isolated neutral Ar–Y diatomic system, lowest electronic state found, relative to the separated-atom limit | scalar-relativistic LDA (remark: not checked against measurements) | interaction energy ΔE_int at 0.6 Å 749.0 eV | interaction energy ΔE_int at 0.7 Å 470.7 eV | interaction energy ΔE_int at 0.8 Å 306.9 eV | interaction energy ΔE_int at 0.9 Å 201.6 eV | interaction energy ΔE_int at 1 Å 133.4 eV | interaction energy ΔE_int at 1.1 Å 90.32 eV
W-site Pd in free-standing 2H-WSe2 single layer | r2SCAN+rVV10 (remark: such values missed their lab check) | (2-/-) charge transition level above the VBM 2.10 eV | (2-/-) charge transition level below the CBM -0.40 eV | vacuum-aligned ε(-1/-2) -3.24 eV
thermal ALD of NiSi on Ni/Si-terminated NiSi(111) using Ni(PF3)4 and then Si3H8, doses: 10 Pa for 2 s then 100 Pa for 10 s, with 5 s purges | a mean-field microkinetic model on rev-vdW-DF2 (worse than guessing on published processes) (remark: this model missed its lab check; no growth of NiSi; that may be false, as this functional puts deposition too far uphill) | net per-cycle Ni growth at 100 °C 0.00 atoms/nm² | net per-cycle Si growth at 100 °C 0.00 atoms/nm² | net per-cycle Ni growth at 200 °C 0.00 atoms/nm² | net per-cycle Si growth at 200 °C 0.00 atoms/nm² | net per-cycle Ni growth at 300 °C 0.00 atoms/nm² | net per-cycle Si growth at 300 °C 0.00 atoms/nm²
O-site vacancy at the (010)-plane 180° domain wall in Pca2₁ orthorhombic Hf0.5Zr0.5O2, with the tetragonal pattern reversed and the polar layers in register, which is locally Pbca, cations ordered in planes that alternate along c, charge +1, defect at (0.25, 0.25, 0.25) of the non-polar parent's cell, 4-fold O site, one defect per 53 Å² of wall | LDA on r2SCAN+rVV10 geometries (remark: not checked against measurements; uncorrected for its images' field, which can attract the wall) | Eb to the domain wall (positive if attractive) -0.001 eV | magnitude of ΔE between the domains on either side of the wall 0.022 eV
Ru(chd)(CO)3 adsorbed on Ru/Si-terminated CsCl-type RuSi(110) precovered with 12.9 Si per nm², 1.7 nm² cell, chd: 1,3-cyclohexadiene | optB88-vdW//rev-vdW-DF2 (remark: the same calculation in rev-vdW-DF2 missed its lab check on clean surfaces) | adsorbate binding energy (negative = attractive) -0.88 eV | shift in adsorption energy vs. the clean surface (positive if weaker) -0.16 eV
Si(001)-(2×1):H surface, apart from the reacting sites, reaction CH3* + H* → CH4(g) (recombinative desorption) at the two atoms of one dimer (Si-CH3 and Si-H), 2.36 nm² surface cell | transition-state theory on rev-vdW-DF2//r2SCAN+rVV10 (remark: r2SCAN+rVV10 missed its lab check on barriers) | base-10 logarithm of the barrier-crossing rate constant in s⁻¹ at 400 °C -6.7 | base-10 logarithm of the barrier-crossing rate constant in s⁻¹ at 600 °C -2.0 | base-10 logarithm of the barrier-crossing rate constant in s⁻¹ at 800 °C 0.9 | base-10 logarithm of the barrier-crossing rate constant in s⁻¹ at 1000 °C 2.9
gas-phase protolysis CuCl + (CH3)2NNH2 → Cu(CH3N(CH3)NH) + HCl | collision-limit rate theory on PBE0-D3(BJ)//ωB97X-D3(BJ) (remark: the same calculation in ωB97M-V missed its lab check on rates; no saddle was found, and the real rate may be far lower; the pair may be trapped as a complex) | upper limit to log₁₀ k at 100 °C (high-pressure limit, k in cm³ molecule⁻¹ s⁻¹) -24.9 | upper limit to log₁₀ k at 200 °C (high-pressure limit, k in cm³ molecule⁻¹ s⁻¹) -21.7 | upper limit to log₁₀ k at 300 °C (high-pressure limit, k in cm³ molecule⁻¹ s⁻¹) -19.6 | upper limit to log₁₀ k at 400 °C (high-pressure limit, k in cm³ molecule⁻¹ s⁻¹) -18.1
gas-phase dissociative electron attachment e⁻ + NiCp → Ni⁻ + Cp | PBE0-D3(BJ)//ωB97X-D3(BJ) (remark: not checked against measurements) | thermochemical threshold at 0 K 1.69 eV
gaseous MoF5Cl, name: chloropentafluoromolybdenum | ωB97M-V without VV10//ωB97X-D3(BJ) | molecular dipole moment 1.00 D
elementary step AlHBr2* + * → AlHBr* + Br* on Mo(110) | rev-vdW-DF2 (remark: the saddle is mainly another motion than the bond's breaking) | r(Al···Br) of the scissile bond in the transition structure 2.39 angstrom | magnitude of the imaginary vibrational wavenumber at the saddle point, slab kept rigid 14 1/cm | net charge on the adsorbate at the saddle point (Bader partitioning) -0.36 e | ΔE_ZPE‡ for the forward reaction -0.01 eV
monoclinic HfO2(010) between TiN(001) electrodes, Hf atom (bonded to 1 H at 1.95 Å, 5 O at 2.01 to 2.50 Å and 1 N at 2.52 Å; bonded to the added H; 2.6 Å into the monoclinic HfO2(010) from the electrode's outer plane) at H on O's site (1.8 Å into the monoclinic HfO2(010) from the electrode's outer plane) in a stack | LAK ΔSCF on r2SCAN geometries (remark: atoms' shifts narrowly missed their lab check; one small model of the interface; the stack has a lower, rebuilt form; a final state screened by an electron from the metal, up to 1 eV under the poorly screened one; the oxide's binding energies are probably too high) | Hf 4f chemical shift with respect to HfF4 vapour (solid's binding energy from the Fermi level, vapour's from the vacuum level) -7.97 eV
isolated neutral Br–Pd diatomic system, lowest electronic state found, interaction energy divided by the bare nuclear Coulomb repulsion | scalar-relativistic r2SCAN (remark: not checked against measurements) | screening function Φ(R = 1.3 Å) 0.00238 | screening function Φ(R = 1.4 Å) 0.00156 | screening function Φ(R = 1.5 Å) 0.000989 | screening function Φ(R = 1.6 Å) 0.000581 | screening function Φ(R = 1.8 Å) 8.89e-05 | screening function Φ(R = 2 Å) -0.000147
the gas-phase dissociative ionization e⁻ + SiH2(NH2)2 → SiH2(NH2) + NH2⁺ + 2 e⁻ | ωB97M-V//ωB97X-D3(BJ) (remark: not checked against measurements) | thermochemical threshold at 0 K 15.71 eV
Ag2Y (space group I4/mmm, tetragonal) | RPBE + Boltzmann transport with electron-phonon scattering (remark: the same calculation in r2SCAN missed its lab check) | phonon-limited electrical resistivity along a at 295 K 11.3 micro-ohm cm | ρph along the c axis at 295 K 11.1 micro-ohm cm | phonon-limited electrical resistivity at 295 K from the direction-averaged conductivity 11.2 micro-ohm cm | carrier mean free path of the electrons at 295 K, as the ρλ product over the electron-phonon resistivity 14.9 nm
amorphous indium gallium zinc oxide with an atomic ratio of In:Ga:Zn = 4:2:3, Zn atom (bonded to 4 O; 3.08 Å from the defect) at interstitial H (charge -1; as H on metal; nearest metals Zn at 1.8 Å, In at 1.9 Å, Zn at 3.0 Å, Zn at 3.1 Å and In at 3.2 Å) | r2SCAN (remark: such values missed their lab check; a learned potential made the glass; usually not the lowest form at this charge) | C_Q (e²qQ/h) of ⁶⁷Zn -13.5 MHz | ηQ 0.32
clean tungsten (110) surface, 1,2-ethanedithiol adsorbed, supercell area 1.13 nm², p_gas = 10 Pa | transition-state theory on r2SCAN+rVV10 | log₁₀ of the equilibrium fractional surface coverage of the undissociated molecule at 250 °C, reactions excluded 0.0
amorphous Ga2O3, O atom (bonded to 3 Ga at 1.82 to 1.85 Å), defect-free, quenched sample 1 | HSE06 on r2SCAN geometries (remark: such values missed their lab check; a learned potential made the glass) | ¹⁷O quadrupole coupling C_Q (eQV_zz/h) 6.20 MHz
intermediate in the aqueous cleavage of the Si-N bond of Si(OSi(OH)3)(OH)2-NHSiH3 (a cluster model of nitride with silica on it) by HF with H3O⁺, 3 further explicit waters, etchant at 1 mol/L, its parts already together, associative path; at this point: adduct | B3LYP-D4/C-PCM | length of the Si–N bond to the leaving group 1.965 angstrom | internuclear separation R(Si–F) of the new bond 1.719 angstrom | angle of the new bond relative to the bond to the leaving group 177 °
amorphous SiCN:H dielectric whose H atomic fraction is 21% (represented by Si46N32C26H28), one Ar atom, one cell's bottleneck, ring composition 6 Si, 3 C, 3 N, center 1.29 Å from the nearest unperturbed host atom, shortest guest–host distance 1.98 Å (Ar–H) | r2SCAN+rVV10 (remark: not checked against measurements; the glass is a bond-switching model) | activation energy for permeation, from the gas phase to the top of the easiest path through the glass 4.81 eV | percolation barrier for diffusion through the glass, measured from the deepest site 4.98 eV | ΔE_ZPE for the barrier to permeation 0.04 eV
amorphous indium gallium zinc oxide with an atomic ratio of In:Ga:Zn = 2:3:1, In atom (neighbours O at 2.10, 2.11, 2.16, 2.18 and 2.22 Å; nearest metal Ga at 3.14 Å; 2.83 Å from the defect) at interstitial H (charge 0; as H on metal; nearest metals Zn at 1.9 Å, Zn at 1.9 Å, In at 2.8 Å, In at 3.0 Å and Ga at 3.2 Å) | HSE06 on r2SCAN geometries (remark: a learned potential made the glass; this form is never the stable one in HSE06) | s contribution to the local spin moment in the PAW sphere -0.001 electrons | p-projected spin density integrated over the atomic PAW sphere -0.001 electrons | net spin of d character in the atom's projector augmented-wave sphere 0.001 electrons
a free-standing (001) film of 2 cation layers cut from anatase (I41/amd) TiO2, bare | r2SCAN+rVV10 (remark: not checked against measurements) | out-of-plane distance between metal-ion layers 1 and 2, numbered from each free surface and averaged over the two 2.256 angstrom
N_O in amorphous In-Zn oxide (In:Zn = 1:3), on a fourfold-coordinated O site with Zn (1.95, 1.98, 2.01 Å) and In (2.22 Å) neighbors in the pristine host | r2SCAN (remark: a learned potential made the glass; not checked against measurements, and a related check on crystals missed; a single hole may be bound too weakly; one site in one model; the holes would rather be in the valence band) | (0/+) charge transition level below the CBM 1.04 eV | (0/+) charge transition level above the VBM -0.17 eV
Al3Ni2 (space group P-3m1, trigonal), F_i center | LAK + defect scattering theory (remark: not checked against measurements) | Tr(Δρ0)/(3c) (c → 0) 5.21 μΩ cm per at.%
isolated neutral Xe–Ta diatomic system, lowest electronic state found, relative to the separated-atom limit | scalar-relativistic PBE0 (remark: not checked against measurements; lacks spin-orbit coupling, which matters here) | interaction energy ΔE_int at 3.25 Å 0.076 eV | interaction energy ΔE_int at 3.5 Å 0.028 eV
reaction Pt(CH3)(cod)* → Pt(cod)* + CH3* on Si-terminated PtSi(011) (axes b < a < c), cod: 1,5-cyclooctadiene | harmonic transition-state theory on r2SCAN+rVV10//rev-vdW-DF2 (remark: the same calculation in rev-vdW-DF2 missed its lab check on barriers) | lg(k_fwd/s⁻¹) at 200 °C 8.9 | lg(k_fwd/s⁻¹) at 300 °C 9.5 | lg(k_fwd/s⁻¹) at 400 °C 9.9 | log10 of the reverse rate coefficient in s⁻¹ per surface site at 300 °C, for unit coverages of the reacting species -5.0
otherwise bare GaN(10-10), reaction Ga(CH3)2* + H* → GaCH3* + CH4(g) (elimination from an adsorbed fragment; the group's CH3 leaves with the other site's H) at two bonded surface atoms (Ga-H and N-Ga(CH3)2), 1.32 nm² surface cell | HSE06-D3(BJ)//r2SCAN+rVV10 (remark: not checked against measurements) | energy barrier 2.36 eV | ΔE‡_rev (adsorbed products) 1.78 eV
monoclinic P21/c phase of Hf0.5Zr0.5O2 with 6.25 cat.% Si and an uncompensated O-vacancy site fraction of 1.56%, zero stress, one Hf15Zr15Si2O63 special quasirandom structure (SQS) | HSE06 (remark: not checked against measurements) | calculated band gap (counting any defect levels) 3.68 eV
hydroxylated α-Al2O3(0001) (15.3 bridging OH/nm²), band of the symmetric Mo-F stretch of F bonded to Mo (mixed with the bend of OH bonded to two Al; one mode per cell) at the reacting site after the step O-MoF5* + H2O → O-MoF4(OH)* + HF (earlier: MoF6 binds at O-H and loses F as HF), cell area 1.4 nm² | r2SCAN+rVV10 (remark: such values missed their lab check in r2SCAN+rVV10; the product may have lower forms; less sure, as it couples to atoms that were held) | harmonic wavenumber 630 1/cm
gas-phase reaction Ru(C2H5)Cp(CO)2 + Si(OH)(NH2)3 → Ru(OSi(NH2)3)Cp(CO)2 + C2H6, second reactant: a molecular model of a silanol on nitride; surface modeled: silicon nitride | PBE0-D3(BJ)//ωB97X-D3(BJ) (remark: not checked against measurements) | enthalpy of activation at 298 K (singlet pathway, from separated reactants) 189.6 kJ mol⁻¹
monoclinic HfO2 (space group P2_1/c, monoclinic), Ba_Hf center, μ_tot(q = 0) = 0 μB, μ_tot(q = -1) = 1 μB | HISS (remark: a lower electronic state was found; one charge is never the lowest (negative U); the carrier changes its orbital on the way; such barriers missed their lab check, and real ones can be far lower) | activation barrier for capture of an electron at charge 0, Marcus model 0.04 eV
CH3N(C)CH2CNC* → CH3N(C)CH2C* + CN* on Ni(111) | harmonic transition-state theory on optB88-vdW//rev-vdW-DF2 (remark: the same calculation in rev-vdW-DF2 missed its lab check on barriers) | lg(k_fwd/s⁻¹) at 200 °C 8.8 | lg(k_fwd/s⁻¹) at 300 °C 9.6 | lg(k_fwd/s⁻¹) at 400 °C 10.2 | log10 of the reverse rate coefficient in s⁻¹ per surface site at 300 °C, for unit coverages of the reacting species 5.7
gaseous Pt(SiH3)(acac), acac: acetylacetonate | ωB97X-D3(BJ) (remark: a species has a lower, rearranged form) | molecular dipole moment 2.19 D